Calculated properties

Vacancy-assisted Hf migration in titanium silicocarbide (Ti3SiC2) in P6_3/mmc, #194 (substitutional on the Si site, paired with V_Si) was studied in r²SCAN, where its Bader charge on Hf at the saddle point equals 0.04 e, its transition-state hafnium magnetic moment equals 0 Bohr magnetons, its relaxation volume at the saddle point equals 7.7 Å3, its minimum Hf-Ti distance at the transition state equals 2.53 Å, its minimum Hf-Si distance at the transition state equals 2.62 Å and its minimum Hf-C distance at the transition state equals 3.25 Å. A surface Hf atom (bonded to 6 O; 2.1 Å below the adsorbate-free surface's top heavy atom) beside reacted Ta(NtBu)(NEt2)3 (turned into C16H40N4Ta (with H from the slab, on O)) on hydroxylated monoclinic HfO2(-111), with 2.3 terminal OH and 2.3 bridging OH per nm² (coverage 0.57 per nm²) was studied in r²SCAN on r²SCAN+rVV10 geometries (remark: other products may be lower), where its Bader effective charge of hafnium in the ground state equals 2.60 e. Within r²SCAN on r²SCAN+rVV10 geometries, a Hf atom (bonded to 4 N, and to O of the surface) of intact adsorbed Hf(NMe2)4 on pristine hexagonal La2O3(0001) (0.83 nm⁻² coverage) (remark: a little less sure, as it converged slowly) is found to have a Hf Bader charge (core-hole state, incl. hole charge) of 2.41 e and a change in adsorbate Bader electron population from the ground state to the core-hole state (overestimates electron transfer) of 0.24. Within r²SCAN, substitutional Hf on the Ir site in amorphous Ir45Ta55 (mean of the per-site values) (remark: a learned potential made the glass) is found to have a Q_B(Hf) of 1.39 e, a volume enclosed by the zero-flux surfaces around Hf of 12.9 Å3, a magnetic moment per Hf atom of 0 Bohr magnetons and a nearest-neighbor distance of Hf of 2.60 Å. A Hf atom (bonded to 4 I, and to 3 Co of the surface) of intact adsorbed HfI4 on bare Co(0001) (coverage 1.19 per nm²) was studied in r²SCAN on r²SCAN+rVV10 geometries, where its Bader effective charge of hafnium in the ground state equals 1.59 e, its Hf Bader charge (core-hole state, incl. hole charge) equals 1.15 e, its site-resolved Hf spin moment in the electronic ground state equals -0.64 Bohr magnetons, its spin moment on the hafnium atom in the core-hole final state equals -1.07 Bohr magnetons and its change in adsorbate Bader electron population from the ground state to the core-hole state (overestimates electron transfer) equals 1.26. Within r²SCAN, a Hf atom (bonded to 7 O at 1.93 to 2.35 Å; bonded to the added O; 5.3 Å into the monoclinic HfO2(010) from the electrode's outer plane) at interstitial O (4.1 Å into the monoclinic HfO2(010) from the electrode's outer plane) in a stack of monoclinic HfO2(010) sandwiched between TiN(001) electrodes (remark: one small model of the interface; the stack has a lower, rebuilt form; includes a wider rearrangement of the stack; atoms move off their sites) is found to have a Bader atomic charge Q_B(Hf) in the electronic ground state of 2.69 e. Vacancy-assisted Hf migration in titanium monosilicide (TiSi) in Pnma, #62 (on the Ti site, paired with a V_Ti, axes b < c < a) was studied in r²SCAN, where its Bader charge on Hf at the saddle point equals 1.38 e, its transition-state hafnium magnetic moment equals 0 Bohr magnetons, its relaxation volume at the saddle point equals 11.3 Å3, its minimum Hf-Si distance at the transition state equals 2.61 Å and its minimum Hf-Ti distance at the transition state equals 3.21 Å. A Hf atom (in Cl2Hf; bonded to 2 Cl, and to 2 O of the surface) of the adsorbed product of the step O-HfCl3* + H → O-HfCl2* + HCl (earlier: HfCl4 binds at O-H and loses Cl as HCl) on silanol-terminated SiO2 (α-cristobalite, (101) face) with 4.9 single ≡Si–OH sites per nm² (0.61 nm⁻² coverage) was studied in r²SCAN on r²SCAN+rVV10 geometries (remark: the product may have lower forms), where its Bader effective charge of hafnium in the ground state equals 1.99 e, its Hf Bader charge (core-hole state, incl. hole charge) equals 2.21 e, its site-resolved Hf spin moment in the electronic ground state equals 1.00 Bohr magnetons, its spin moment on the hafnium atom in the core-hole final state equals 1.25 Bohr magnetons and its change in adsorbate Bader electron population from the ground state to the core-hole state (overestimates electron transfer) equals 0.34. Within r²SCAN, Hf substituting for Y complexed with N substituting for O (Hf_Y–N_O) in cubic yttrium(III) oxide in Ia-3, #206 (charge 0, on the Y site with 6 O at 2.25 to 2.33 Å, atom: Hf with 1 N at 2.03 Å and 5 O at 2.12 to 2.24 Å, part of the defect) is found to have a ground-state partial charge on hafnium from Bader analysis of 2.51 e.